Simulation summary

Within HSE, arsenic replacing a dangling-bond carbon atom back-bonded to three silicon atoms close to the interface of SiO<sub>2</sub> with the polar surfaces of 4H-SiC (distance from interface 2 1.0 Å, within 4H-SiC, (000-1) C-face in contact with SiO<sub>2</sub>) (remark: one site in one model; shallow levels aren't counted) is found to have a lowest-formation-energy charge state with the Fermi level at the valence band edge of 4H-SiC of 1 e and a defect charge state with the Fermi level at the conduction band edge of 4H-SiC of 0.00 e.